Compound; Symmetry; Functional; Remark; Result
anti-Th3P4-type La4Sb3; -; r2SCAN+rVV10; metallic, and in good metals electrons carry most of the heat; "electronic part of the thermal conductivity (WF law, r2SCAN, 300 K) 3.9 W/(m K); bulk modulus divided by modulus of rigidity 2.00; speed of sound (longitudinal) 3.85 km/s; speed of sound (transverse waves) 2.11 km/s; mean sound velocity vm 2.35 km/s; Debye temperature 220 K; κph,min 0.44 W/(m K)"
ThCeNa2Te4; P2/m; r2SCAN+rVV10; -; "μ_0M_s 0.064 T; P(EF) 51 %"
Zn2Y2Te; R-3m; DFT (r2SCAN); -; "colour parameter L* 62; a* value 7; b* value -3; CIELAB chroma 7"
Mo2O4(PO4); P212121; r2SCAN+U; -; DOS(EF) 0.068 per eV per atom
GaPoCl; Pnnm; r2SCAN+rVV10; -; "hole effective mass along the c axis 0.15 m_e; hole effective mass along [100] 0.76 m_e; mh* (∥ b) 2.1 m_e"
Pd8BBi2; C2/m; DFT (r2SCAN); -; formation energy -0.22 eV per atom
LiNa2OCl; P4/mmm; DFT (r2SCAN); -; energy separation ΔE to the next valence band 0.00 eV
ZnY4SeS2; P2/m; DFT (r2SCAN); -; "yttrium 4d occupation number per atom 2.3; Y 4d-band center vs. EF (occupied states) -2.86 eV; zinc 3d occupation number per atom 9.9; Zn 3d-band center vs. EF (occupied states) -7.24 eV; selenium 4p occupation number per atom 4.6; Se 4p-band center vs. EF (occupied states) -4.70 eV"
SnAgGeO5; C2/c; DFT (r2SCAN); -; "electron effective mass mn* (density of states) 7.8 m_e; effective density of states in the conduction band at 300 K 5.5e+20 cm⁻³; energy of the next same-spin conduction band above the lowest conduction band 0.00 eV; hole mass 5.8 m_e; density of states effective mass of holes 7.8 m_e; hole effective density of states (Nv) at 300 K 5.4e+20 cm⁻³"
CuNi2La2; P4/mbm; DFT (r2SCAN); -; "Vzz at the La nucleus -5.19 ×10²¹ V/m²; ηQ(La) 0.63; magnitude of e²qQ/h at the La site 25.9 MHz; highest zero-field quadrupole resonance frequency of the La nuclei 5.31 MHz; Vzz at the Ni nucleus 5.25 ×10²¹ V/m²; ηQ(Ni) 0.07"
CsGaSe2O8; P-3; r2SCAN + spin-orbit coupling; -; "magnitude of the valence-band spin splitting 0.00 meV; spin-splitting parameter α of the valence band 0.00 eV Å; magnitude of the conduction-band spin splitting 0.00 meV; conduction-band spin-splitting coefficient α 0.00 eV Å"
C12H34Cl2N2O2; P-1; r2SCAN+rVV10; -; "magnitude of e²qQ/h at the N site 0.173 MHz; highest zero-field quadrupole resonance frequency of the N nuclei 0.139 MHz; Vzz at the Cl nucleus -1.61 ×10²¹ V/m²; ηQ(Cl) 0.17; magnitude of e²qQ/h at the Cl site 3.19 MHz; highest zero-field quadrupole resonance frequency of the Cl nuclei 1.60 MHz"
ScSr3Sb3; P2_1/c; r2SCAN+rVV10 shifted to the HSE06 gap; -; "principal refractive index at 589 nm (axis inclined 36° to c) 3.65; n(589 nm) at 45° from the a axis 4.13; refractive index nb at 589 nm 4.26"
VCrInF6; P312; r2SCAN+U; -; "vanadium 3d occupation number per atom 3.4; normalized first moment of the occupied V 3d projected density of states about the VBM -0.72 eV; fluorine 2p occupation number per atom 5.6; normalized first moment of the occupied F 2p projected density of states about the VBM -6.33 eV"
K2CaS2O8; R-3m; DFT (r2SCAN); -; "⟨V_Bader⟩(K) 17.2 Å3; ⟨V_Bader⟩(Ca) 12.6 Å3; ⟨V_Bader⟩(S) 3.4 Å3; ⟨V_Bader⟩(O) 14.7 Å3"
BiGaLa2; Cmcm; r2SCAN+rVV10; -; "volume-specific absorption cross-section σ_abs/V of a small sphere in H₂O (400–700 nm) 14 μm²/μm³; volume-specific absorption cross-section σ_abs/V of a small sphere in H₂O (700–1350 nm) 5.1 μm²/μm³"
Np3PaTl4O12; R-3; r2SCAN+U; -; "thallium 6s occupation number per atom 1.8; normalized first moment of the occupied Tl 6s projected density of states about the VBM -3.41 eV; thallium 6p occupation number per atom 0.5; normalized first moment of the occupied Tl 6p projected density of states about the VBM -3.27 eV; protactinium 6d occupation number per atom 1.7; normalized first moment of the occupied Pa 6d projected density of states about the VBM -4.06 eV"
NbTi2Ge; P4/mmm; DFT (r2SCAN); -; "volume-specific absorption cross-section σ_abs/V of a small sphere in H₂O (400–700 nm) 13 μm²/μm³; volume-specific absorption cross-section σ_abs/V of a small sphere in H₂O (700–1350 nm) 4.2 μm²/μm³"
Ag2Al; Cm; DFT (r2SCAN); -; "imaginary dielectric function ε2 (interband only) at 3 eV 10; imaginary dielectric function ε2 (interband only) at 5 eV 3.7"
RbCsCl2F2; I4mm; DFT (r2SCAN); -; ab-plane hole mass 3.5 m_e
MoCa2K3O6; C2/m; hybrid DFT (HSE06); -; size of the largest magnetic moment inside any molybdenum atomic sphere 0.53 Bohr magnetons
TiInCuS3; P2_1/m; DFT (r2SCAN); -; bulk modulus 38 GPa
Pt3Eu2Si5; Ibam; DFT (r2SCAN); -; "free-carrier plasma energy without interband screening 2.43 eV; unscreened plasma energy (minimum over polarisation directions) 2.07 eV; lowest plasmon frequency 17.21 eV; −ε1/ε2 at 633 nm 0.01; solar absorptivity of the opaque material 46 %; luminous transmittance of a 10 nm thick film 34 %"
CrCsCl3; C2/c; r2SCAN+U+rVV10; -; average electron effective mass 9.60 m_e